Simulation summary

MoNb2O3 (P4/mmm, no. 123) by r2SCAN+U → B_0 247 GPa
cubic cadmium peroxide (Pa-3, no. 205) by PBEsol → volumetric mass density 6.45 g/cc, formation energy with respect to competing phases 183 meV/atom
AuTlS2(100) slab (I-42d, no. 122) by r2SCAN+rVV10 → E_surf 0.22 J/m^2
Ge3SiO8 (Cmmm) by the RPA on the rivals' mixture (on r2SCAN's orbitals) → RPA energy with respect to decomposition products 43 meV/atom
CuZrHf(103) slab (I4mm, no. 107) by r2SCAN → E_surf 1.85 J/m^2
Al2GaP3 (Cc, no. 9) by r2SCAN → calculated E_gap 1.92 eV
Mn4Zn3GeN8 (R3m, no. 160), j: 1.1, double counting: fixed, bands: r2scan, kelvin: 600, wavelength: 5000 by r2SCAN+DMFT at 600 K with J = 1.1 eV, no U on the anions and a fixed double counting → calculated paramagnetic-state gap in the dynamical mean-field theory calculation of optical properties 0.0 eV, DMFT-calculated reflectivity R at λ = 5000 nm 70 %, optical absorption coefficient α at λ = 5000 nm (DMFT) 14.0 per μm, conductivity spectral weight from 0 to 0.5 eV in DMFT, normalised to its band-theory value 72 %, fraction of incident solar energy absorbed by the flat metal surface in DMFT 61 %, DMFT-calculated visible light transmission (VLT) through a 10 nm metal layer 44 %
ScAgSe2 (P3m1, no. 156) by HSE06 → calculated E_gap 2.07 eV
GaLi2GeO3N (Pmn21, no. 31) by an optimally tuned hybrid (PBE-based) → tuned short-range Hartree–Fock exchange fraction 26.9 %, ⟨r²⟩ − ⟨r⟩² of the Wannier function used for tuning 1.40 Å²
IrAgS2 (R3m, no. 160) by HSE06 → magnetic moment 0.00 μB/atom
Mn5Sc2S8 (I4/mmm) by r2SCAN → B_0 81 GPa
NaLi3Ag2Sb2 (P-4m2) by r2SCAN+rVV10 with the gap of HSE06, with independent particles → imaginary part of the film's refractive index at 365 nm 2.20, film refractive index at 365 nm 4.00
Zn2Na2SiS5 (P21, no. 4) by r2SCAN → hydrostatic piezoelectric strain constant 2.1 pC/N, minimum principal strain per unit electric field along the polar axis -8.6 pC/N, largest shear piezoelectric strain constant 17.5 pC/N, highest piezoelectric coupling k² for thickness-shear vibration 7.8 %, thin-film sensor figure of merit (FOM) under substrate clamping 7.3 GV/m
Zn9Mg3Cs8Te16 (P2, no. 3) by r2SCAN with the gap of HSE06, with independent particles → imaginary part of the film's refractive index at 248 nm 1.63, film refractive index at 248 nm 2.84
Ge3Si4H2Se3Cl6 (P21/c) by r2SCAN+rVV10 → volumetric mass density 2.87 g/cc, atomization energy per atom 3.59 eV per atom
LiNa2K7Te (P-6m2, no. 187) by r2SCAN → shear modulus 2 GPa, Young's modulus of elasticity 4 GPa
Ti2GeO6(310) slab (Pbcn, no. 60) by r2SCAN → E_surf 1.15 J/m^2
Ca2LiSbO (P4/mmm, no. 123) by DD-r2SCANH with spin-orbit coupling → DD-r²SCANH E_g(min. direct) − E_g(fundamental) 0.00 eV
Bi2Ge3Te6 (R-3m) by r2SCAN → electronic dielectric constant 39.13
Be3ZnTe4 (P-43m, no. 215), temperature: 300 by HSE06 → maximum directional lattice thermal conductivity κ_lat at T = 300 K (BTE with HSE06 force constants) 25.66 W/m·K, direction-averaged LTC in the isotopically pure limit at 300 K (phonon BTE at the HSE06 level) 29.16 W/m·K, 4-phonon scattering normalised by total scattering for heat-transporting modes at 300 K (phonon Boltzmann equation, HSE06 hybrid DFT) 8.0 %, phonon MFP at 50% of cumulative κ_L at 300 K from the HSE06 Boltzmann transport equation 160.7 nm, a-axis lattice thermal conductivity at 300 K (BTE, HSE06) 25.66 W/m·K, lattice thermal conductivity along the b axis at 300 K from the Boltzmann transport equation with HSE06 25.66 W/m·K
Y2TiNb3N8 (Cm) by r2SCAN → magnetic moment 0.00 μB/atom
W2TeSeS2 (Pm, no. 6), temperature: 300 by Boltzmann equation in r2SCAN+rVV10 → average κ_lat (r2SCAN+vdW, 300 K) 32.08 W/m·K, κ_lat along the lowest-conductivity axis (T = 300 K, BTE, r²SCAN) 2.18 W/m·K, lattice thermal conductivity anisotropy ratio κ_max/κ_min at 300 K (BTE, r2SCAN) 24.42, average frequency-normalised phonon linewidth at 300 K (Boltzmann transport, r2SCAN) 0.20 %, ratio of coherence conductivity κ_c to total lattice thermal conductivity κ_L at 300 K (BTE with the r2SCAN functional) 0.05 %
RbCuHfS3 (Cmcm), (010) surface by r2SCAN → E_surf 0.33 J/m^2
Sr4Ba2Ge3N4(100) slab (Ccce, no. 68) by r2SCAN → IP 2.34 eV